With r²SCAN-D4/SMD//B3LYP-D4 with 12 explicit outer waters, we obtain for the aqueous half-reaction [TiF(OH)4(H2O)]⁻ + e⁻ ⇌ [TiF(OH)4]²⁻ + H2O (remark: the method's mean absolute error on like measurements is 0.30 V) a standard half-cell reduction potential versus SHE of -1.53 V.

With HSE06, we obtain for a Ga vacancy decorated with 3 H near the a-Al₂O₃/a-InGaZnO₄ heterointerface (2.2 Å deep in a-InGaZnO₄, measured from interface 1) (remark: one site in one model; includes a wider rearrangement of the stack; not checked against measurements) a binding energy of 3 H relative to free atoms (positive = bound), in charge state +3 before and after of 13.23 eV, a binding energy of 3 H relative to free atoms (positive = bound), in charge state +2 before and after of 13.48 eV, a binding energy of 3 H relative to free atoms (positive = bound), in charge state +1 before and after of 12.22 eV and a binding energy of 3 H relative to free atoms (positive = bound), with the Fermi level at midgap of amorphous InGaZnO₄ of 13.10 eV.

Calculations on IrCl(CO)3 adsorbed on Ir(111) precovered with 5.8 CO per nm² (1.03 nm² cell) with RPBE//rev-vdW-DF2 (remark: the same calculation in rev-vdW-DF2 missed its lab check on clean surfaces; the layer rearranges into a higher form than its reference, and a lower one may exist; it may split as it lands) yield a change in adsorbate binding energy from the clean surface (positive = weakened, negative = strengthened) of 1.64 eV.

Calculations on Ba at the Al position in ordered In₀.₅Al₀.₅P in P-4m2, tetragonal with HSE06 (remark: a charge may not be stable; a further charge may be stable; not checked against measurements) yield a maximum stable charge state of 2 e.

Calculations on a complex of Si at the Y position and Si at the Y position in cubic yttrium oxide (C1 geometry, q = +2) with HSE06 at r²SCAN's lattice yield an average distance between the other silicon atom of the defect pair and 4 neighboring oxygen atoms of 1.680 Å and a ⟨d(Si–O)⟩ over 4 O neighbors of one of the defect's two Si atoms of 1.680 Å.

Calculations on a complex of S at the O position and interstitial H in alpha-quartz silica in P3₂21, trigonal (spin state with total moment 1 μB for defect charge 0 and 0 μB for defect charge -1, metastable form of the defect at charge -1) with HSE06 + one-dimensional multiphonon theory (remark: one charge is never the lowest (negative U); one vibration describes it poorly; near or past the s-wave limit, so it only shows fast capture; such values missed their lab check badly, and real capture can be far faster) yield a direct multiphonon electron capture cross-section at 300 K, charge state 0 of 1.1e-13 cm², a direct multiphonon electron capture cross-section at 150 K, charge state 0 of 1.4e-13 cm², a direct multiphonon electron capture cross-section at 450 K, charge state 0 of 9.2e-14 cm², an electron capture coefficient Cn at 300 K by direct multiphonon capture, initial charge state 0 of 1.8e-06 cm³/s and an Eσ for electron capture near 300 K, initial charge state q = 0 of -0.01 eV.

Calculations on Si at the S position in ordered GeSe₀.₇₅S₀.₂₅ in P-1, triclinic (alloy with ordered site occupancies, growth conditions best suited to forming the defect, μ_Si − μ_Si(elemental) = -1.06 eV, μ_S − μ_S(elemental) = -0.6 eV) with r²SCAN+rVV10 with HSE06 band edges (remark: not checked against measurements) yield a defect formation energy at mid-gap of 2.79 eV.

Calculations on a C atom (bonded to 1 O at 1.46 Å and 3 Si at 1.82 to 1.93 Å; 2.6 Å from the defect's centre; 0.8 Å into the 4H-SiC from the interface) at N on C's site with added H (charge +2; 0.5 Å into the 4H-SiC from the interface) in a stack of SiO₂ on (11-20) 4H-SiC with PBEsol ΔSCF on HSE06 geometries (remark: atoms' shifts narrowly missed their lab check; one small model of the interface) yield a shift in the carbon 1s core-electron binding energy from its mean inside the pristine 4H-SiC of 2.63 eV, a C 1s core-level shift in the initial-state approximation, relative to the average for atoms inside the 4H-SiC in the absence of the defect of 2.28 eV and a C 1s binding energy shift due to final-state effects, relative to the average inside the 4H-SiC with the defect absent of 0.35 eV.

With PBEsol on r²SCAN+rVV10 geometries, we obtain for a shorted capacitor of tetragonal (P4mm) PbZr0.5Ti0.5O3 (001) between VN(001) electrodes (17 cation planes thick, ending in PbO, ordered alloy, rock-salt VN strained to fit the film, abrupt single-domain model) (remark: not checked against measurements; carriers spilled into the film in r2SCAN+rVV10, so barriers and fields reflect a pinned band edge, not the interface) an out-of-plane electric field in the film (negative when opposite to the polarization) of 1.7 MV/cm.

Calculations on a complex of Be at the Si position and S at the C position in 4H-silicon carbide (most stable configuration of each charge state) with HSEsol (remark: not checked against measurements) yield a lowest eigenvalue of the elastic dipole tensor in charge state +1, with the Fermi level at the VBM (positive for lattice expansion) of 7.5 eV, an elastic dipole tensor, middle principal component, q = +1, EF at VBM, positive if the defect expands the lattice of 9.7 eV and a highest principal component of the elastic dipole tensor, P_max (charge state +1, Fermi level at the valence band maximum, positive for expansion of the host) of 13.2 eV.

Calculations on a Ga atom (with a share of the trapped electrons; neighbours O at 1.88, 2.06, 2.07 and 2.12 Å; nearest metal Zn at 2.47 Å; 1.58 Å from the defect) at an O vacancy (charge 0; the missing O was bonded to 1 Ga and 2 Zn; nearest metals Zn at 1.3 Å, Ga at 1.6 Å, Zn at 2.2 Å, Zn at 3.4 Å and Ga at 3.4 Å) in amorphous ternary oxide containing gallium and zinc in a mole ratio of 1 to 2 with HSE06 ΔSCF on r²SCAN geometries (remark: not checked against measurements; a learned potential made the glass) yield a XPS chemical shift ΔEb of the Ga 2p level relative to its mean in the defect-free film of -0.26 eV.

With RPBE//rev-vdW-DF2, we obtain for the reaction Hf(MeCp)* → Hf(cyclo[C(CH2)CHCHCHCH])* + H* on Si-terminated HfSi(210) (axes b < c < a) (remark: the barrier may be too low, as DFT didn't follow the whole path) an intrinsic activation energy of the surface step, from the adsorbed reactant of 0.97 eV.

Calculations on Mn at the Zr position in monoclinic zirconia (charge 0, spin 3/2, about C1 symmetry, nucleus: Zr with 7 O at 2.04 to 2.26 Å, 3.12 Å from the atom with the most spin) with HSE06 (remark: hardly checked against measurements for such a metal; the isotropic part is numerically unsure by about 3 MHz; the isotropic part lacks core polarization) yield an A(⁹¹Zr) principal value (smallest in magnitude) of -4.64 MHz, a ⁹¹Zr hyperfine interaction tensor eigenvalue of second-largest magnitude of -5.30 MHz and a ⁹¹Zr principal hyperfine coupling constant of largest magnitude of -7.02 MHz.

Calculations on the etch step (*N)SiF3 + H2S(g) → *NH + SiF3(SH)(g) (H2S breaking the last Si-N back bond; once the site has reacted with 2 HF; the site also has a dative bond) on (0001) face of beta-Si₃N₄ carrying 6.0 NH₂ and 6.0 NH groups per square nanometer (1.50 nm² supercell) with r²SCAN+rVV10 (remark: other bonds change too; the reference surface relaxed to a lower form) yield a Si-S distance at the transition state (a bond that the reaction forms) of 3.47 Å, a N-H distance at the transition state (a bond that the reaction forms) of 1.31 Å, a sulfur–hydrogen separation in the transition state for the bond that breaks of 1.72 Å, a silicon–nitrogen separation in the transition state for the bond that breaks of 1.86 Å and a lower limit of the transition-state imaginary vibrational frequency of 991 1/cm.

Calculations on gaseous ZrC10H27N3Si in the saturated vapor over solid Zr2(C6H15NSi)2(NMe2)4 (C6H15NSi has SMILES CC(C)(C)[Si](C)(C)[N-2]) (molecular crystal, space group P21/c, Z = 2 in the primitive cell) with r²SCAN-D4//rev-vdW-DF2 (remark: the same calculation in rev-vdW-DF2 missed its lab check on differences between like compounds; melting and decomposition are ignored; this method overstates metal-organics' vapor pressures, on average over tenfold) yield an equilibrium mole fraction at the temperature corresponding to a vapor pressure of 1 mmHg of 6.5e-26.

Calculations on CHCC* → CCC* + H* on Co/Si-terminated CoSi₂(110) with rev-vdW-DF2 (remark: this method missed its lab check) yield an intrinsic activation energy of the surface step, from the adsorbed reactant of 1.44 eV.

Calculations on S at a vacancy trap on the Mo sublattice of dimolybdenum carbide in Pbcn, orthorhombic (S environment: 4 Mo + 2 C, off-lattice host C) with r²SCAN yield a S Bader charge of -0.88 e and a volume of the S atom's Bader basin of 16.6 Å3.

With r²SCAN, we obtain for an O vacancy with added 2 H near the interface of HfO2/SiO2 on Si(001) (model 2) (0.0 Å deep in Si, interface 1, top SiO₂/Si(001) interface) (remark: one site in one model; not checked against measurements) a reaction energy ΔE for passivation with a reservoir of H₂ molecules (Fermi level in the middle of the silicon band gap, negative when exothermic) of -0.26 eV.

With LAK on r²SCAN geometries, we obtain for an O atom (bonded to 1 Ga and 3 Zn; 3.43 Å from the defect) at interstitial H (charge -1; as a hydroxyl; nearest metals Zn at 2.4 Å, Ga at 2.4 Å, Zn at 2.5 Å, Zn at 2.7 Å and Zn at 2.7 Å) in amorphous ternary oxide containing gallium and zinc in a mole ratio of 1 to 5 (remark: such values missed their lab check; a learned potential made the glass; metals trap two of the electrons, and in HSE06 such forms are almost never as stable as charge +1; includes a lasting rearrangement of the glass) a C_Q(¹⁷O) of 2.63 MHz.

With TASK, we obtain for substitutional Ge on the Si site near the Si₃N₄ surface covered with SiO₂ (a-SiO₂ side, 0.9 Å from interface 2, local coordination 1 N + 3 O) (remark: one site in one model; shallow levels aren't counted) a stable charge state q at EF = EV (amorphous Si₃N₄) of 0.00 e and an equilibrium defect charge in the n-type limit, EF = EC of amorphous Si₃N₄ of -2 e.

Calculations on a single W adatom on two layers of pseudomorphic Mo on Ru(0001) with transition-state theory on r²SCAN+rVV10 (remark: not checked against measurements; the search for paths was incomplete; a lower route may have been missed; the adatom is partly embedded, or the surface buckles under it; the added element's arrangement is assumed; the prefactor is assumed, and may be tenfold off) yield a per-path rate constant for hopping in the direction with the second-lowest barrier at 25 °C of 18000 s⁻¹, a per-path rate constant for hopping in the direction with the second-lowest barrier at 100 °C of 1.2e+06 s⁻¹, a per-path rate constant for hopping in the direction with the second-lowest barrier at 250 °C of 1.5e+08 s⁻¹ and a per-path rate constant for hopping in the direction with the second-lowest barrier at 400 °C of 2.3e+09 s⁻¹.

Calculations on W at the Ga position in cubic gallium arsenide (charge +1, spin 1, about Td symmetry, nucleus: W with 4 As at 2.46 Å, part of the defect and with the most spin) with HSE06 (remark: transition-metal guests' couplings missed their lab check; the orbital term is left out, and may be large; the isotropic part lacks core polarization; in a test radical the isotropic part was over 25% off the all-electron value) yield a b(¹⁸³W) (hyperfine tensor with A∥ = a + 2b) of 0.00 MHz.

With HSE06, we obtain for a complex of Sc at the Hf position and Sc at the Hf position in ferroelectric orthorhombic hafnium oxide (most stable configuration of each charge state) (remark: the pair may not be bound; its two charges lie on unlike sites or axes; not checked against measurements) a (0/-2) CTL above the VBM of 1.33 eV, a rate of change with pressure of ET − EV for the (0/-2) level of -4 meV/GPa and a ∂(E_CBM − ε(0/-2))/∂P of 13 meV/GPa.

Calculations on a-In-Mg-O (In:Mg = 5:1) containing an H_i defect with DD-PBE0 + transition-state theory with r²SCAN prefactors (remark: a learned potential made the glass; the activation energy is too high, to judge by measurements on In-Ga-Zn oxides) yield a SD over samples of the activation energy for defect diffusion (charge +1, 100–400 °C) of 0.27 eV.

Calculations on Ga at the vanadium position in vanadium nitride in P-6m2, hexagonal with PBEsol on r²SCAN geometries (remark: not checked against measurements) yield a solution energy of Ga relative to bulk Ga and bulk V of 4.74 eV.

With HSE06-D3//r²SCAN+rVV10, we obtain for OH adsorbed on GaN(10-10), with one OH on each top Ga and one H on each top N (coverage 1.01 per nm², reacted: OH2 (with H from the surface, unbound)) (remark: not checked against measurements; other products may be lower) a reactive adsorption energy from the gas (negative if exothermic) of -0.91 eV.

Calculations on a free-standing 0.47 nm diameter [100] nanowire of PtAl2 in Fm-3m (6 atoms per repeat, as Al4Pt2) with PBEsol on rescaled r²SCAN geometries (remark: not checked against measurements) yield an energy per atom relative to the bulk crystal at 0 K of 1.567 eV per atom and an effective surface energy γ_eff at 0 K (excess energy per nominal area) of 1.73 J/m².

With rev-vdW-DF2, we obtain for the reaction CH3C(CH3)N* → CH3C(CH2)N* + H* on Al-terminated NiAl(100) (remark: this method missed its lab check) an intrinsic activation energy of the surface step, from the adsorbed reactant of 0.91 eV.

Calculations on the band of the Si-H stretch of SiH bonded to three Si (2 modes per cell) beside the reacting site before the step SiH2Cl2(g) → SiH2Cl* + Cl* (at two bonded surface atoms (bare Ge and bare Ge)) on otherwise H-terminated Si(110) (1.3 nm² supercell) with PBEsol (remark: not checked against measurements) yield an IR intensity per cell with the field normal to the surface of 18 km/mol.

With binary-encounter-Bethe (BEB) theory on G0W0 levels//ωB97X-D3(BJ), we obtain for gaseous SiCl4 (name: silicon tetrachloride) (remark: not checked against measurements) a Maxwellian EII rate coefficient at kT_e = 2 eV of 1.9e-16 m³/s, a Maxwellian EII rate coefficient at kT_e = 3 eV of 2.2e-15 m³/s, a Maxwellian EII rate coefficient at kT_e = 5 eV of 1.8e-14 m³/s and a Maxwellian EII rate coefficient at kT_e = 10 eV of 1e-13 m³/s.

With r²SCAN+rVV10, we obtain for the reaction SiCl4 → SiCl3* + Cl* (dissociative adsorption) on bare α-Al2O3(0001) (1.37 nm² surface cell) a Δμ (outward, per cell), adsorbed products minus pre-step surface of -0.40 e Å.

With RPBE on rescaled rev-vdW-DF2 geometries, we obtain for inward diffusion of F at the Si/Ti-terminated Ti5Si3(0001) surface (the most weakly bound atom of an adsorbed layer of 10.4 F atoms/nm² (5 per cell), with the others left on the surface, from its most stable site up to 2.15 Å deep to that 2.15 to 4.3 Å deep) (remark: not checked against measurements) an energy barrier for the entire pathway, neglecting zero-point vibrational energy of 1.38 eV.